Formula & Symmetry & Case & Theory & Remark & Result & expt. \\
\hline
Ge5STe4 & #8 & - & DFT-PBEsol & doubtful: it includes the strain energy of another functional's geometry & ΔEf -0.15 eV per atom & - \\
PbSiCS & #160 & - & PBEsol+D3 & without LO-TO splitting & top zone-centre optical mode 967 cm^-1 & - \\
wurtzite BeTe(11-20) slab & - & 8.0 Å slab & DFT-HSE06 & - & theoretical direct band gap 3.216 eV & bulk BeTe (F-43m): smallest direct gap 4.2 eV \\
K2HgO2(100) slab & #139 & 7.8 Å slab & DFT-PBEsol & - & surface energy σ 0.40 J/m² & - \\
In2AlP2As & P3m1 & (11-20) surface, 4.2 Å film & r²SCAN+D3(BJ) & doubtful: it includes the strain energy of another functional's geometry & surface energy σ 0.71 J/m² & - \\
InTe & #194 & cadmium-for-indium substitution, 1-in-16 doping, with -1.2% equibiaxial strain parallel to (0001) & PBE+D3(BJ) & - & lattice parameter a 4.258 Å; lattice parameter c 17.55 Å; ⟨d⟩ from the doped site to its 4 NNs 2.801 Å; relative change in volume per atom -1.377 % & - \\
pyrite-type ZnSe2(110) slab & #205 & 4.5 Å slab & DFT-PBE & - & IP 5.33 eV & - \\
Sb4Se2STe3 & Cm & - & rSCAN & doubtful: it includes the strain energy of another functional's geometry & energy of mixing ΔE_mix (reference states: Sb4S3Te3 and Sb4Se3Te3, both in space group Cm) 19.93 meV per atom & - \\
C15 LuFe2 & #227 & nickel-for-iron substitution, on 1 of 16 sublattice sites & DFT-PBE & - & lattice parameter a 7.156 Å; ⟨d⟩ from the doped site to its 6 NNs 2.563 Å; relative change in volume per atom 0.673 % & - \\
SiGeO4(100) slab & #65 & 9.2 Å slab & PW91 & - & theoretical Eg 2.32 eV & - \\
MgLa6Pb & #1 & - & DFT-PBE & - & lattice parameter a 3.761 Å; b-axis lattice constant 6.833 Å; lattice parameter c 11.21 Å; volumetric mass density 6.492 g/cm3; avg. NN distance rNN 3.433 Å; mean Pb–neighbor distance (12 nearest neighbors) 3.594 Å & - \\
In4GaAs5 & R3m & Te substituting for As (site 3 of 5), 1 in 20 & DFT-PBEsol & doubtful & substitutional energy 0.14 eV & - \\
Ge7Sn2Si & #44 & - & GFN1-xTB (tight binding) & - & average volume per atom 25.4 A^3/atom & - \\
zincblende CdS(110) slab & - & 12.4 Å slab & DFT-PBEsol & - & theoretical direct band gap 1.473 eV & bulk CdS (sphalerite, F-43m): band gap 2.42 eV (298 K) \\
dhcp Co(0001) slab & - & 18.2 Å slab & DFT (LDA) & - & total magnetic moment per atom 1.61 Bohr magnetons per atom & - \\
Nb2O5 & #11 & 2D sheet, 2L & HSE06@PBE & - & IP 10.39 eV & Nb2O5 (phase not stated): ionisation energy 7.79 eV \\